Relaxed structures from a DFT study of these cases:
- P on Si's site with added H near the interface of SiO2 on Si(001) (model 3)
- P on Si's site near the interface of SiO2 on Si(001) (model 3)

They can include metastable forms and reference structures, such as a clean host or a free molecule. Learned potentials proposed many of the starting structures, and made any amorphous part.

A periodic cell (H7O69PSi132, charge +2), relaxed in r2SCAN:
209
Lattice="10.8886 0 0 0 10.8886 0 0.5359 0.1607 30.0152" pbc="T T T"
O 8.328 2.7 0.246
O 2.815 8.193 0.153
Si 4.403 4.104 0.607
Si 1.658 7.1 0.584
Si 3.938 9.314 0.609
Si 1.287 1.279 0.69
Si 7.45 7.371 0.748
Si 9.138 9.094 0.722
Si 7.254 1.558 0.755
Si 9.441 3.775 0.815
Si 2.825 5.41 1.839
Si 5.583 8.205 1.935
Si 2.834 0.036 1.958
Si 5.675 2.769 2.046
Si 8.322 5.518 1.96
Si 0.09 8.208 1.96
Si 8.306 10.838 2.091
Si 0.059 2.618 2.162
Si 4.222 6.763 3.248
Si 4.231 1.383 3.315
Si 1.494 4.089 3.309
Si 1.459 9.569 3.328
Si 6.983 4.163 3.383
Si 9.714 6.79 3.364
Si 6.846 9.561 3.4
Si 9.636 1.271 3.498
Si 2.854 8.155 4.631
Si 2.86 2.738 4.687
Si 0.165 5.433 4.727
Si 5.561 5.473 4.719
Si 8.284 8.164 4.692
Si 5.534 0.041 4.757
Si 8.294 2.739 4.754
Si 0.147 10.846 4.81
Si 1.505 1.376 6.081
Si 6.917 1.391 6.098
Si 4.212 4.096 6.065
Si 9.683 4.079 6.088
Si 1.518 6.816 6.052
Si 6.931 6.823 6.081
Si 4.177 9.52 6.053
Si 9.635 9.496 6.104
Si 8.302 5.439 7.431
Si 2.858 5.458 7.439
Si 0.14 8.144 7.439
Si 5.555 8.19 7.438
Si 2.842 10.886 7.441
Si 8.284 10.898 7.447
Si 0.14 2.72 7.462
Si 5.564 2.747 7.452
Si 4.197 1.379 8.782
Si 9.655 1.357 8.816
Si 1.508 4.083 8.801
Si 6.945 4.088 8.807
Si 4.212 6.817 8.81
Si 9.67 6.787 8.791
Si 1.481 9.525 8.801
Si 6.906 9.556 8.806
Si 8.283 8.159 10.114
Si 2.869 2.731 10.178
Si 8.289 2.717 10.191
Si 5.582 5.449 10.157
Si 11.027 5.427 10.164
Si 2.849 8.184 10.189
Si 5.542 10.939 10.168
Si 11.019 10.879 10.17
Si 1.508 1.355 11.514
Si 4.244 4.096 11.539
Si 9.682 4.068 11.532
Si 1.51 6.768 11.525
Si 6.94 6.816 11.501
Si 9.618 9.506 11.48
Si 4.189 9.601 11.541
Si 6.867 1.405 11.562
Si 10.946 8.105 12.822
Si 5.598 8.219 12.833
Si 8.225 10.847 12.824
Si 11.059 2.705 12.873
Si 2.914 5.449 12.912
Si 8.277 5.432 12.863
Si 5.554 2.788 13.01
Si 2.832 10.93 12.962
Si 9.586 1.333 14.092
Si 1.403 9.445 14.143
Si 1.577 4.039 14.234
Si 9.658 6.717 14.226
Si 4.271 6.921 14.226
Si 6.899 9.536 14.261
Si 4.2 1.408 14.385
Si 6.971 4.183 14.368
Si 10.855 10.763 15.409
Si 2.787 8.189 15.529
Si 8.383 2.712 15.554
Si 11.088 5.377 15.558
Si 5.726 5.767 15.698
Si 5.599 10.901 15.688
Si 3.058 2.975 15.786
Si 8.374 8.115 15.827
O 1.051 0.884 16.112
H 9.543 7.46 16.577
Si 10.122 3.661 16.815
Si 7.227 1.224 16.934
Si 4.151 4.673 16.939
Si 1.715 6.602 16.884
Si 4.014 9.622 16.881
Si 9.371 9.865 17.039
Si 0.825 2.001 17.27
O 2.345 2.595 17.268
P 6.864 7.136 17.296
O 2.928 5.647 17.447
O 8.32 0.136 17.505
H 3.156 10.54 17.681
O 6.639 2.075 18.189
O 4.917 4.098 18.246
H 9.72 4.082 18.172
O 0.969 7.288 18.156
Si 5.346 8.53 18.408
O 9.94 9.147 18.395
O 11.189 1.179 18.555
O 7.49 4.521 18.833
Si 6.24 3.463 18.909
O 9.458 6.546 18.927
Si 10.563 7.759 18.992
Si 7.94 6.041 19.164
O 6.013 9.786 19.219
O 4.811 7.467 19.525
Si 10.934 1.197 20.156
O 5.865 3.163 20.426
O 9.344 1.133 20.511
O 11.036 8.096 20.493
O 4.73 0.802 20.719
O 0.693 2.569 20.667
O 7.643 6.334 20.719
Si 5.675 10.387 20.714
O 0.728 10.738 20.757
O 3.276 2.932 21.031
Si 4.545 7.651 21.141
Si 4.744 2.335 21.257
O 1.594 4.931 21.397
O 3.021 7.231 21.443
Si 10.967 9.417 21.446
O 7.071 10.812 21.361
O 4.883 9.199 21.489
Si 1.795 3.314 21.579
Si 8.616 0.225 21.655
O 9.394 9.697 21.72
O 5.496 6.697 22.014
Si 6.983 6.11 22.21
Si 2.331 6.043 22.313
O 6.973 4.551 22.648
O 5.247 2.483 22.787
O 0.849 9.143 22.824
O 8.725 0.989 23.059
O 1.524 2.792 23.076
O 3.49 5.232 23.098
O 1.36 6.663 23.434
O 7.719 6.968 23.358
Si 6.212 3.487 23.628
H 1.958 3.207 23.829
Si 0.688 8.025 23.983
O 10.033 7.716 24.237
Si 8.092 1.206 24.524
O 7.224 2.573 24.489
Si 3.914 5.113 24.647
O 5.331 4.349 24.673
Si 8.596 7.208 24.704
O 7.184 10.797 24.918
O 2.734 4.205 25.297
O 4.04 6.569 25.323
O 1.355 8.548 25.337
O 9.328 1.407 25.543
O 8.717 5.798 25.508
O 7.977 8.362 25.664
O 5.453 8.809 25.708
H 2.813 10.566 25.824
Si 6.893 9.543 25.914
O 0.763 2.678 26.155
Si 4.553 7.65 26.417
Si 2.154 9.414 26.445
Si 10.165 2.223 26.649
Si 2.04 3.555 26.604
O 9.363 3.598 26.989
Si 8.976 5.176 26.982
O 3.274 8.399 27.074
O 3.133 2.603 27.316
O 5.308 4.138 27.415
O 6.939 10.161 27.42
O 5.413 6.82 27.523
O 1.648 4.765 27.594
O 1.12 9.956 27.574
O 5.388 1.433 27.73
O 10.196 6.022 27.672
O 7.62 5.354 27.838
O 10.37 1.191 27.893
Si 4.58 2.805 27.997
Si 6.034 5.434 28.089
Si 6.162 0.215 28.476
Si 0.586 5.523 28.537
Si 11.03 10.758 28.573
O 9.912 9.731 29.168
O 1.379 6.727 29.277
H 7.694 7.294 29.332
O 5.103 10.182 29.293
O 7.22 0.908 29.48
O 4.414 3.097 29.59
O 10.912 4.456 29.609
H 2.337 2.364 29.693
O 5.769 5.349 29.7
O 0.937 0.313 29.913

A periodic cell (H7O69PSi132, charge +1, net moment 1 μB), relaxed in r2SCAN:
209
Lattice="10.8886 0 0 0 10.8886 0 0.5359 0.1607 30.0152" pbc="T T T"
O 2.83 8.207 0.132
O 8.336 2.72 0.225
Si 4.429 4.116 0.613
Si 1.674 7.116 0.583
Si 3.953 9.326 0.606
Si 1.314 1.301 0.69
Si 9.168 9.113 0.737
Si 7.272 1.572 0.755
Si 9.448 3.791 0.811
Si 7.476 7.395 0.754
Si 2.841 5.425 1.822
Si 2.859 0.055 1.949
Si 5.599 8.226 1.927
Si 5.705 2.788 2.042
Si 8.346 5.538 1.954
Si 0.119 8.225 1.96
Si 0.064 2.632 2.149
Si 8.327 10.863 2.086
Si 4.241 6.781 3.244
Si 4.252 1.408 3.311
Si 1.508 4.105 3.297
Si 1.483 9.594 3.332
Si 7.008 4.186 3.386
Si 9.736 6.811 3.364
Si 6.862 9.586 3.393
Si 9.655 1.292 3.506
Si 2.879 8.179 4.621
Si 5.557 0.067 4.749
Si 2.879 2.764 4.671
Si 8.319 2.767 4.748
Si 0.188 5.456 4.718
Si 5.582 5.494 4.709
Si 8.302 8.192 4.676
Si 0.174 10.876 4.805
Si 1.541 6.844 6.048
Si 1.532 1.409 6.081
Si 6.938 1.421 6.094
Si 4.23 4.12 6.057
Si 9.707 4.108 6.089
Si 6.952 6.853 6.072
Si 4.2 9.547 6.05
Si 9.653 9.525 6.094
Si 8.31 0.043 7.435
Si 5.582 2.775 7.438
Si 2.888 5.489 7.425
Si 8.325 5.478 7.42
Si 0.153 8.176 7.421
Si 5.586 8.222 7.429
Si 2.868 10.917 7.432
Si 0.17 2.754 7.455
Si 4.232 1.4 8.783
Si 9.679 1.395 8.808
Si 1.536 4.126 8.796
Si 6.96 4.127 8.789
Si 9.69 6.827 8.791
Si 4.235 6.856 8.803
Si 1.491 9.561 8.784
Si 6.94 9.588 8.803
Si 5.614 5.495 10.147
Si 8.318 8.204 10.124
Si 5.581 0.074 10.166
Si 2.895 2.761 10.154
Si 8.311 2.767 10.16
Si 11.061 5.477 10.15
Si 2.854 8.221 10.157
Si 11.033 10.911 10.162
Si 1.531 1.39 11.495
Si 6.936 1.431 11.546
Si 4.268 4.133 11.512
Si 9.696 4.128 11.502
Si 1.508 6.846 11.532
Si 6.972 6.857 11.508
Si 9.652 9.548 11.513
Si 4.207 9.604 11.513
Si 11.059 2.747 12.822
Si 5.592 8.24 12.823
Si 2.871 0.071 12.917
Si 5.625 2.84 12.94
Si 2.921 5.497 12.86
Si 8.368 5.522 12.866
Si 10.993 8.19 12.891
Si 8.283 10.903 12.864
Si 9.684 1.372 14.146
Si 1.535 4.123 14.152
Si 4.265 6.918 14.216
Si 1.466 9.547 14.216
Si 4.269 1.449 14.275
Si 7.073 4.205 14.288
Si 9.651 6.853 14.335
Si 6.891 9.563 14.253
Si 10.832 10.748 15.47
Si 8.403 2.723 15.556
Si 2.824 2.756 15.574
Si 11.057 5.411 15.557
Si 5.755 5.7 15.585
Si 2.805 8.182 15.554
Si 5.569 10.939 15.643
Si 8.228 8.234 15.693
O 1.738 1.702 16.349
H 4.941 4.729 16.32
Si 7.205 1.217 16.895
Si 10.057 3.74 16.854
Si 1.687 6.59 16.88
Si 4.02 9.644 16.878
Si 9.334 9.825 16.989
P 6.801 7.098 17.21
O 8.277 0.1 17.461
O 2.86 5.599 17.458
Si 0.889 2.36 17.6
Si 3.233 4.012 17.552
H 3.137 10.527 17.692
O 6.565 2.052 18.145
H 9.542 4.224 18.146
O 0.91 7.261 18.145
O 4.645 3.894 18.335
O 9.882 9.084 18.343
O 2.013 3.277 18.383
Si 5.322 8.491 18.382
O 11.181 1.201 18.564
O 7.24 4.536 18.762
O 9.358 6.503 18.817
Si 6.075 3.392 18.894
Si 10.478 7.695 18.95
Si 7.832 6.014 19.084
O 6.026 9.696 19.247
O 4.761 7.415 19.482
Si 10.893 1.089 20.16
O 5.826 3.07 20.437
O 9.296 1.002 20.481
O 10.907 7.981 20.477
O 7.627 6.284 20.667
Si 5.659 10.285 20.738
O 0.678 10.594 20.68
O 4.724 0.708 20.756
O 0.628 2.406 20.822
O 3.245 2.798 21.111
Si 4.503 7.561 21.1
Si 4.733 2.239 21.3
O 1.57 4.804 21.432
O 2.985 7.113 21.403
Si 10.921 9.303 21.424
O 7.043 10.695 21.424
O 4.832 9.103 21.484
Si 8.589 0.141 21.673
Si 1.764 3.19 21.653
O 9.375 9.622 21.785
O 5.474 6.609 21.956
Si 6.973 6.056 22.161
Si 2.315 5.941 22.311
O 6.981 4.498 22.607
O 5.271 2.415 22.815
O 0.865 9.034 22.768
O 8.723 0.969 23.038
O 3.498 5.166 23.094
O 1.531 2.727 23.177
O 7.691 6.922 23.319
O 1.357 6.575 23.437
Si 6.236 3.452 23.62
H 1.982 3.175 23.9
Si 0.681 7.949 23.956
O 10.017 7.66 24.179
Si 8.125 1.196 24.517
O 7.263 2.567 24.489
Si 3.944 5.092 24.64
O 5.363 4.332 24.655
Si 8.576 7.172 24.663
O 7.215 10.792 24.92
O 2.772 4.201 25.324
O 4.081 6.565 25.275
O 1.327 8.496 25.31
O 9.381 1.404 25.509
O 8.705 5.774 25.483
O 7.974 8.341 25.618
O 5.461 8.819 25.702
H 2.791 10.515 25.751
Si 6.91 9.534 25.909
O 0.789 2.695 26.176
Si 4.566 7.642 26.392
Si 2.137 9.377 26.405
Si 10.188 2.222 26.641
Si 2.072 3.56 26.634
O 9.363 3.586 26.965
Si 8.989 5.168 26.963
O 3.266 8.37 27.029
O 3.161 2.597 27.333
O 5.335 4.134 27.404
O 6.967 10.149 27.414
O 5.426 6.812 27.495
O 1.115 9.942 27.528
O 1.688 4.778 27.613
O 10.226 6.011 27.622
O 5.424 1.429 27.714
O 7.64 5.363 27.826
O 10.381 1.182 27.874
Si 4.617 2.799 28.002
Si 6.053 5.434 28.081
Si 6.191 0.212 28.474
Si 0.6 5.537 28.533
Si 11.06 10.758 28.559
O 9.95 9.742 29.176
O 1.375 6.749 29.273
H 7.728 7.318 29.335
O 5.122 10.183 29.277
O 7.244 0.909 29.476
O 4.466 3.093 29.59
O 10.907 4.47 29.588
H 2.367 2.416 29.721
O 5.784 5.361 29.686
O 1.012 0.333 29.857

A periodic cell (H7O69PSi132, charge +2), relaxed in r2SCAN:
209
Lattice="10.8886 0 0 0 10.8886 0 0.5359 0.1607 30.0152" pbc="T T T"
O 2.83 8.196 0.142
O 8.346 2.708 0.226
Si 4.405 4.1 0.614
Si 1.673 7.106 0.576
Si 3.947 9.316 0.612
Si 1.306 1.27 0.693
Si 7.272 1.568 0.741
Si 7.465 7.371 0.734
Si 9.151 9.09 0.714
Si 9.463 3.777 0.802
Si 2.829 5.411 1.822
Si 8.343 5.518 1.938
Si 0.106 8.21 1.946
Si 5.598 8.204 1.919
Si 2.854 0.036 1.958
Si 5.697 2.77 2.032
Si 0.076 2.621 2.147
Si 8.321 10.842 2.066
Si 4.237 6.756 3.226
Si 4.258 1.383 3.301
Si 1.511 4.09 3.292
Si 9.735 6.787 3.344
Si 1.477 9.566 3.318
Si 7.007 4.161 3.365
Si 6.864 9.563 3.376
Si 9.657 1.265 3.478
Si 2.875 8.148 4.606
Si 5.559 0.037 4.737
Si 2.887 2.743 4.653
Si 8.318 2.734 4.724
Si 0.184 5.433 4.705
Si 5.575 5.464 4.686
Si 8.303 8.165 4.657
Si 0.169 10.849 4.788
Si 1.54 1.385 6.043
Si 4.236 4.088 6.044
Si 1.541 6.812 6.031
Si 6.945 6.818 6.033
Si 4.2 9.512 6.025
Si 6.945 1.386 6.075
Si 9.705 4.075 6.059
Si 9.657 9.491 6.072
Si 0.179 2.723 7.419
Si 5.592 2.736 7.423
Si 8.308 5.439 7.373
Si 2.885 5.452 7.408
Si 0.156 8.143 7.403
Si 5.584 8.177 7.398
Si 2.867 10.889 7.389
Si 8.316 10.892 7.416
Si 4.242 1.344 8.748
Si 9.671 6.777 8.734
Si 1.503 9.54 8.744
Si 9.711 1.349 8.767
Si 1.535 4.083 8.774
Si 6.976 4.085 8.764
Si 4.237 6.814 8.777
Si 6.956 9.521 8.764
Si 2.897 2.695 10.114
Si 8.361 2.727 10.114
Si 5.622 5.447 10.117
Si 11.021 5.435 10.093
Si 8.328 8.145 10.1
Si 2.865 8.209 10.11
Si 5.593 10.885 10.117
Si 11.046 10.866 10.144
Si 7 1.34 11.429
Si 4.244 4.091 11.45
Si 1.426 6.878 11.41
Si 1.551 1.33 11.482
Si 9.714 4.081 11.498
Si 6.978 6.802 11.485
Si 9.653 9.504 11.485
Si 4.228 9.553 11.503
Si 2.806 5.513 12.66
Si 5.646 2.7 12.793
Si 11.092 2.691 12.815
Si 5.617 8.182 12.813
Si 8.291 10.841 12.841
Si 8.348 5.458 12.859
Si 10.979 8.167 12.892
Si 2.878 10.882 12.916
Si 9.747 1.265 14.118
Si 1.558 4.148 14.069
Si 4.202 6.809 14.055
Si 4.328 1.363 14.215
Si 7.13 3.963 14.177
Si 9.65 6.781 14.321
Si 1.521 9.448 14.254
Si 6.9 9.515 14.262
Si 5.112 4.823 14.806
Si 3.417 3.264 15.205
Si 8.484 2.609 15.536
Si 11.097 5.383 15.538
Si 2.888 8.041 15.574
Si 11.108 10.884 15.577
Si 8.319 8.247 15.669
Si 5.617 10.924 15.662
O 1.241 1.094 16.309
Si 10.13 3.692 16.807
Si 7.281 1.183 16.936
Si 1.724 6.49 16.927
H 6.125 6.45 16.944
Si 4.09 9.579 16.853
Si 9.475 9.842 16.987
Si 3.295 3.839 17.432
Si 0.851 2.14 17.509
O 2.764 5.38 17.541
P 7.044 7.374 17.504
O 8.333 10.924 17.472
H 3.123 10.438 17.596
O 2.215 2.819 18.123
O 4.792 3.866 18.066
H 9.586 4.164 18.093
O 6.744 2.083 18.189
O 1.006 7.242 18.178
O 9.919 9.004 18.322
Si 5.406 8.657 18.504
O 10.987 1.222 18.611
Si 6.154 3.442 18.84
O 7.292 4.632 18.778
O 9.519 6.431 18.962
Si 10.584 7.682 19.002
Si 7.962 6.049 19.214
O 6 9.914 19.345
O 4.832 7.549 19.555
Si 10.807 1.216 20.222
O 5.759 3.187 20.364
O 11.013 8.088 20.496
O 9.226 1.145 20.596
O 0.594 2.573 20.744
O 4.645 0.832 20.807
O 7.707 6.321 20.773
O 0.62 10.744 20.767
Si 5.61 10.439 20.851
O 3.201 2.971 21.047
Si 4.539 7.667 21.174
Si 4.674 2.386 21.271
O 1.532 4.945 21.442
O 3.02 7.206 21.432
Si 10.888 9.405 21.445
Si 1.721 3.325 21.621
O 4.826 9.215 21.57
O 6.978 10.863 21.561
Si 8.554 0.203 21.746
O 9.301 9.654 21.69
O 5.515 6.707 22.01
Si 6.997 6.117 22.241
Si 2.317 6.048 22.333
O 6.985 4.553 22.655
O 5.211 2.55 22.782
O 0.776 9.157 22.822
O 1.491 2.8 23.122
O 3.484 5.234 23.104
O 8.796 0.913 23.159
O 7.712 6.977 23.395
O 1.377 6.702 23.456
Si 6.212 3.502 23.637
H 1.949 3.211 23.864
Si 0.676 8.051 23.999
O 10.034 7.705 24.278
O 7.216 2.555 24.463
Si 8.087 1.192 24.578
O 5.344 4.376 24.682
Si 3.911 5.113 24.655
Si 8.592 7.208 24.741
O 7.155 10.798 24.951
O 2.741 4.182 25.291
O 4.017 6.568 25.331
O 1.36 8.611 25.326
O 8.708 5.793 25.532
O 9.287 1.413 25.629
O 7.976 8.366 25.694
O 5.446 8.799 25.712
H 2.854 10.59 25.844
Si 6.88 9.535 25.94
O 0.752 2.682 26.168
Si 4.54 7.647 26.426
Si 2.168 9.445 26.452
Si 2.035 3.558 26.608
Si 10.163 2.236 26.699
O 9.369 3.614 27.03
Si 8.973 5.188 27.013
O 3.264 8.403 27.077
O 3.124 2.611 27.329
O 5.303 4.14 27.417
O 6.929 10.15 27.441
O 5.403 6.818 27.527
O 1.645 4.794 27.563
O 1.135 9.991 27.573
O 5.385 1.437 27.718
O 10.19 6.044 27.69
O 10.392 1.216 27.944
O 7.611 5.361 27.854
Si 4.577 2.806 28.002
Si 6.025 5.435 28.098
Si 6.158 0.227 28.481
Si 0.594 5.539 28.533
Si 11.044 10.764 28.594
O 9.925 9.724 29.156
O 1.392 6.74 29.265
H 7.707 7.3 29.319
O 5.096 10.205 29.299
O 7.226 0.929 29.465
O 4.42 3.092 29.594
O 10.942 4.454 29.596
H 2.344 2.331 29.668
O 5.761 5.353 29.705
O 0.95 0.287 29.943

A periodic cell (H7O69PSi132, charge +2), relaxed in r2SCAN:
209
Lattice="10.8886 0 0 0 10.8886 0 0.5359 0.1607 30.0152" pbc="T T T"
O 2.828 8.176 0.148
O 8.343 2.691 0.227
Si 4.402 4.102 0.621
Si 1.673 7.087 0.595
Si 3.944 9.299 0.621
Si 1.304 1.267 0.706
Si 7.467 7.362 0.745
Si 9.149 9.087 0.725
Si 7.265 1.557 0.755
Si 9.461 3.76 0.803
Si 2.83 5.401 1.842
Si 8.347 5.504 1.937
Si 5.596 8.192 1.924
Si 2.849 0.019 1.96
Si 5.691 2.764 2.034
Si 0.103 8.198 1.952
Si 8.315 10.832 2.079
Si 0.068 2.61 2.157
Si 4.242 6.748 3.244
Si 4.251 1.371 3.308
Si 1.506 4.072 3.309
Si 1.475 9.554 3.331
Si 7.009 4.151 3.372
Si 9.731 6.773 3.354
Si 6.859 9.547 3.39
Si 9.655 1.253 3.495
Si 2.874 8.137 4.615
Si 2.875 2.719 4.668
Si 8.316 2.723 4.732
Si 0.178 5.417 4.717
Si 5.583 5.452 4.696
Si 8.294 8.145 4.669
Si 5.553 10.913 4.745
Si 0.17 10.838 4.8
Si 4.232 4.074 6.039
Si 1.54 6.798 6.039
Si 4.198 9.497 6.043
Si 1.533 1.363 6.082
Si 6.943 1.374 6.082
Si 9.7 4.058 6.08
Si 6.947 6.799 6.066
Si 9.651 9.477 6.075
Si 5.582 2.729 7.416
Si 2.887 5.434 7.406
Si 8.316 5.418 7.413
Si 0.147 8.129 7.401
Si 5.578 8.162 7.42
Si 2.869 10.86 7.426
Si 8.312 10.874 7.417
Si 0.163 2.707 7.451
Si 4.251 1.344 8.758
Si 9.681 1.327 8.798
Si 1.536 4.081 8.785
Si 6.951 4.062 8.784
Si 4.225 6.788 8.794
Si 9.685 6.778 8.764
Si 1.485 9.499 8.77
Si 6.951 9.519 8.778
Si 2.901 2.694 10.117
Si 8.295 2.676 10.144
Si 5.613 5.439 10.142
Si 11.055 5.446 10.127
Si 2.828 8.143 10.141
Si 8.322 8.138 10.113
Si 5.604 10.895 10.129
Si 11.038 10.843 10.161
Si 9.679 4.075 11.429
Si 4.216 9.531 11.435
Si 1.558 1.321 11.475
Si 4.259 4.052 11.478
Si 6.973 6.805 11.504
Si 9.661 9.473 11.513
Si 6.961 1.307 11.556
Si 1.466 6.807 11.556
Si 11.05 2.701 12.73
Si 2.903 5.424 12.811
Si 8.361 5.419 12.828
Si 5.575 8.212 12.784
Si 5.611 2.719 12.882
Si 8.299 10.764 12.915
Si 2.908 10.851 12.872
Si 10.943 8.14 12.969
Si 9.726 1.333 14.091
Si 1.481 4.069 14.094
Si 4.268 6.813 14.115
Si 7.018 4.073 14.2
Si 1.545 9.467 14.248
Si 4.332 1.284 14.253
Si 6.888 9.438 14.322
Si 9.572 6.751 14.374
Si 6.007 5.845 15.339
Si 2.799 2.629 15.382
Si 0.356 0.197 15.476
Si 8.435 2.686 15.476
Si 2.912 8.074 15.549
Si 11.076 5.388 15.566
Si 7.631 7.545 15.595
Si 5.673 10.895 15.745
O 1.451 1.483 16.185
H 5.559 5.557 16.716
Si 10.005 3.763 16.853
Si 1.772 6.499 16.88
Si 4.096 9.553 16.881
Si 7.37 1.259 16.965
Si 3.29 3.79 17.395
O 2.838 5.347 17.38
O 8.581 0.252 17.539
Si 0.806 2.317 17.54
Si 10.105 10.614 17.525
H 3.117 10.441 17.587
P 7.461 8.007 17.833
O 4.778 3.723 18.001
O 6.896 2.216 18.204
O 2.131 2.929 18.241
H 9.479 4.165 18.171
O 1.114 7.201 18.198
O 10.317 9.21 18.27
O 11.005 1.027 18.497
Si 5.46 8.663 18.5
O 7.224 4.837 18.721
Si 6.196 3.554 18.805
O 9.589 6.529 18.923
Si 10.694 7.735 18.969
Si 7.955 6.266 19.166
O 5.78 10.057 19.312
O 4.892 7.578 19.589
Si 10.847 1.19 20.243
O 5.787 3.272 20.328
O 9.27 1.138 20.549
O 0.659 2.588 20.528
O 11.072 8.12 20.488
O 7.778 6.383 20.772
Si 5.547 10.496 20.85
O 0.678 10.75 20.771
O 4.622 0.917 20.893
O 3.23 3.071 20.98
Si 4.577 7.702 21.19
Si 4.704 2.49 21.253
O 1.52 4.988 21.392
O 3.053 7.228 21.435
Si 1.734 3.375 21.509
Si 10.921 9.404 21.462
O 6.987 10.87 21.465
O 4.825 9.257 21.608
Si 8.543 0.208 21.713
O 9.334 9.683 21.662
O 5.557 6.745 22.032
Si 7.057 6.175 22.227
Si 2.325 6.072 22.31
O 7.049 4.611 22.66
O 5.216 2.674 22.763
O 0.79 9.185 22.844
O 1.41 2.762 22.957
O 8.762 0.95 23.107
O 3.466 5.232 23.087
O 1.365 6.717 23.422
O 7.765 7.031 23.391
Si 6.242 3.581 23.634
H 1.82 3.124 23.752
Si 0.704 8.064 24.018
O 10.067 7.741 24.326
O 7.211 2.583 24.447
Si 8.075 1.215 24.553
Si 3.903 5.13 24.643
O 5.368 4.454 24.673
Si 8.615 7.238 24.759
O 7.155 10.813 24.925
O 2.752 4.167 25.266
O 3.975 6.588 25.319
O 1.431 8.618 25.318
O 8.718 5.816 25.537
O 9.297 1.427 25.576
O 7.99 8.397 25.7
O 5.454 8.794 25.688
Si 6.876 9.553 25.929
H 2.869 10.619 25.891
O 0.758 2.675 26.125
Si 4.545 7.649 26.414
Si 2.194 9.456 26.477
Si 2.035 3.556 26.586
Si 10.169 2.233 26.668
O 9.38 3.614 26.999
Si 8.976 5.187 27.014
O 3.295 8.419 27.096
O 3.112 2.611 27.325
O 5.294 4.128 27.409
O 6.914 10.171 27.425
O 1.625 4.792 27.532
O 5.414 6.802 27.493
O 1.125 9.968 27.576
O 5.363 1.43 27.733
O 10.184 6.039 27.708
O 7.607 5.336 27.846
O 10.389 1.201 27.901
Si 4.562 2.804 28.009
Si 6.021 5.422 28.09
Si 6.145 0.224 28.492
Si 0.594 5.52 28.539
Si 11.036 10.761 28.59
O 9.917 9.73 29.165
O 1.402 6.707 29.278
H 7.712 7.287 29.328
O 5.096 10.183 29.302
O 7.217 0.92 29.473
O 4.407 3.099 29.596
O 10.944 4.419 29.587
H 2.351 2.34 29.697
O 5.749 5.352 29.694
O 0.945 0.305 29.926
